Simulation summary

1. low-density amorphous structure of InGaZnO₄ at 4.75 grams per cubic centimetre, Zn atom (neighbours O at 1.98, 2.00, 2.02 and 2.02 Å; nearest metal Zn at 2.78 Å; 5.06 Å from the defect) at an O vacancy (charge +1; the missing O was bonded to 1 In, 1 Ga and 1 Zn; nearest metals In at 1.8 Å, Zn at 2.0 Å, Ga at 2.8 Å, In at 3.6 Å and Zn at 4.0 Å): r2SCAN (remark: a learned potential made the glass; this form is never the stable one in HSE06) s-channel spin population in the atom's projector augmented-wave sphere 0.001 electrons, p contribution to the atom's net spin in its projector augmented-wave (PAW) sphere 0.002 electrons, d contribution to the atomic spin moment inside the PAW sphere 0.004 electrons
2. amorphous In-Ga-Zn oxide (In:Ga:Zn = 1:3:6), In atom (neighbours O at 2.09, 2.13, 2.14, 2.23 and 2.26 Å; nearest metal Zn at 3.26 Å; 2.48 Å from the defect) at an O vacancy (charge +1; the missing O was bonded to 1 In, 2 Ga and 1 Zn; nearest metals Ga at 1.7 Å, Zn at 1.9 Å, In at 2.5 Å, Ga at 2.7 Å and Ga at 3.0 Å): LAK on r2SCAN geometries (remark: a learned potential made the glass; it may ionize in a larger cell; this form is never the stable one in HSE06) s-channel spin population in the atom's projector augmented-wave sphere 0.013 electrons, p contribution to the atom's net spin in its projector augmented-wave (PAW) sphere -0.001 electrons, d contribution to the atomic spin moment inside the PAW sphere 0.002 electrons
3. a-In–Ga–Zn–O with cation ratio In:Ga:Zn = 1:2:1, In atom (neighbours O at 2.04, 2.11, 2.15, 2.15 and 2.17 Å; nearest metal Zn at 3.12 Å; 2.61 Å from the defect) at an O vacancy (charge +1; the missing O was bonded to 3 In and 1 Ga; nearest metals In at 2.4 Å, In at 2.4 Å, In at 2.6 Å, Ga at 2.9 Å and Zn at 3.1 Å): LAK on r2SCAN geometries (remark: a learned potential made the glass; it may ionize in a larger cell; this form is never the stable one in HSE06) s-channel spin population in the atom's projector augmented-wave sphere 0.003 electrons, p contribution to the atom's net spin in its projector augmented-wave (PAW) sphere -0.002 electrons, d contribution to the atomic spin moment inside the PAW sphere 0.000 electrons
4. amorphous gallium-zinc oxide (5:1 Ga:Zn), O atom (neighbours Ga at 1.80 Å (which has 3 O), Ga at 2.04 Å (5 O), Ga at 2.09 Å (5 O); 2.95 Å from the defect) at an O vacancy (charge +1; the missing O was bonded to 3 Ga and 1 Zn; nearest metals Ga at 1.6 Å, Ga at 1.9 Å, Zn at 2.6 Å, Ga at 2.8 Å and Ga at 3.6 Å): r2SCAN (remark: a learned potential made the glass; this form is never the stable one in HSE06) s-channel spin population in the atom's projector augmented-wave sphere 0.004 electrons, p contribution to the atom's net spin in its projector augmented-wave (PAW) sphere 0.112 electrons
5. amorphous In-Ga-Zn oxide (In:Ga:Zn = 1:1:2), H atom (neighbours Ga at 1.66 Å (which has 4 O), In at 2.17 Å (4 O); nearest O at 2.38 and 2.51 Å) at an O vacancy holding one H (charge 0; as H on metal; the missing O was bonded to 2 Ga and 1 Zn; nearest metals Ga at 1.9 Å, Zn at 2.5 Å, Ga at 2.7 Å, Zn at 3.1 Å and Zn at 3.2 Å): LAK on r2SCAN geometries (remark: a learned potential made the glass; this form is never the stable one in HSE06) s-channel spin population in the atom's projector augmented-wave sphere 0.005 electrons
6. amorphous Ga-Zn oxide (Ga:Zn = 2:1), Ga atom (neighbours O at 1.86, 1.89 and 1.91 Å; nearest metal Zn at 2.80 Å; 2.72 Å from the defect) with the most spin in its sphere at an O vacancy holding one H (charge 0; as H on metal; the missing O was bonded to 2 Ga and 1 Zn; nearest metals Zn at 1.9 Å, Ga at 2.0 Å, Ga at 2.5 Å, Ga at 2.7 Å and Ga at 3.2 Å): r2SCAN (remark: a learned potential made the glass; this form is never the stable one in HSE06) s-channel spin population in the atom's projector augmented-wave sphere 0.163 electrons, p contribution to the atom's net spin in its projector augmented-wave (PAW) sphere 0.111 electrons, d contribution to the atomic spin moment inside the PAW sphere 0.007 electrons
7. amorphous In-Ga-Zn oxide (In:Ga:Zn = 2:1:2), In atom (neighbours O at 2.04, 2.12, 2.13, 2.20 and 2.31 Å; nearest metal Zn at 3.18 Å; 4.33 Å from the defect) at interstitial H (charge 0; as H on metal; nearest metals Zn at 1.7 Å, Zn at 2.0 Å, In at 3.1 Å, Ga at 3.1 Å and Zn at 3.3 Å): HSE06 on r2SCAN geometries (remark: a learned potential made the glass; the structure isn't a minimum in HSE06; this form is never the stable one in HSE06) s-channel spin population in the atom's projector augmented-wave sphere -0.002 electrons, p contribution to the atom's net spin in its projector augmented-wave (PAW) sphere 0.000 electrons, d contribution to the atomic spin moment inside the PAW sphere 0.002 electrons
8. a-In–Ga–Zn–O with cation ratio In:Ga:Zn = 2:1:1, Zn atom (neighbours O at 1.87, 1.95, 1.97 and 2.12 Å; nearest metal Zn at 2.87 Å; 4.55 Å from the defect) at interstitial H (charge 0; as H on metal; nearest metals In at 1.9 Å, Ga at 2.5 Å, In at 3.0 Å, Zn at 3.2 Å and In at 3.3 Å): r2SCAN (remark: a learned potential made the glass; the structure isn't a minimum in HSE06; this form is never the stable one in HSE06) s-channel spin population in the atom's projector augmented-wave sphere -0.001 electrons, p contribution to the atom's net spin in its projector augmented-wave (PAW) sphere 0.001 electrons, d contribution to the atomic spin moment inside the PAW sphere 0.009 electrons
9. non-crystalline Ga₂O₃, Ga atom (neighbours O at 1.85, 1.86, 1.89, 1.95 and 2.31 Å; nearest metal Ga at 2.96 Å; 2.68 Å from the defect) at interstitial H (charge 0; as unbonded H; nearest metals Ga at 2.4 Å, Ga at 2.4 Å, Ga at 2.5 Å, Ga at 2.7 Å and Ga at 3.0 Å): r2SCAN (remark: a learned potential made the glass; this form is never the stable one in HSE06) s-channel spin population in the atom's projector augmented-wave sphere -0.001 electrons, p contribution to the atom's net spin in its projector augmented-wave (PAW) sphere -0.002 electrons, d contribution to the atomic spin moment inside the PAW sphere 0.000 electrons
10. amorphous indium-gallium oxide (1:5 In:Ga), O atom (neighbours Ga at 1.84 Å (which has 4 O), Ga at 1.85 Å (4 O), Ga at 1.96 Å (5 O); H at 2.12 Å; 2.12 Å from the defect) at interstitial H (charge 0; as unbonded H; nearest metals Ga at 2.2 Å, Ga at 2.9 Å, Ga at 3.0 Å, Ga at 3.1 Å and Ga at 3.1 Å): LAK on r2SCAN geometries (remark: a learned potential made the glass; this form is never the stable one in HSE06) s-channel spin population in the atom's projector augmented-wave sphere 0.007 electrons, p contribution to the atom's net spin in its projector augmented-wave (PAW) sphere 0.091 electrons
11. amorphous Ga-Zn oxide (Ga:Zn = 1:1), Zn atom (neighbours O at 1.91, 1.94, 1.98 and 2.00 Å; nearest metal Zn at 2.92 Å; 4.99 Å from the defect) at an O vacancy (charge +1; the missing O was bonded to 2 Ga and 1 Zn; nearest metals Ga at 1.8 Å, Zn at 2.2 Å, Ga at 2.9 Å, Zn at 2.9 Å and Ga at 3.2 Å): r2SCAN (remark: a learned potential made the glass; this form is never the stable one in HSE06) s-channel spin population in the atom's projector augmented-wave sphere 0.003 electrons, p contribution to the atom's net spin in its projector augmented-wave (PAW) sphere 0.003 electrons, d contribution to the atomic spin moment inside the PAW sphere 0.004 electrons
12. amorphous In-Ga-Zn oxide (In:Ga:Zn = 1:3:2), O atom (neighbours Ga at 1.88 Å (which has 3 O), Ga at 1.88 Å (4 O), Zn at 1.96 Å (4 O); 2.75 Å from the defect) at an O vacancy (charge +1; the missing O was bonded to 3 In and 1 Ga; nearest metals Ga at 1.8 Å, In at 2.4 Å, In at 2.5 Å, In at 2.6 Å and Zn at 3.0 Å): HSE06 on r2SCAN geometries (remark: a learned potential made the glass; this form is never the stable one in HSE06) s-channel spin population in the atom's projector augmented-wave sphere 0.008 electrons, p contribution to the atom's net spin in its projector augmented-wave (PAW) sphere 0.043 electrons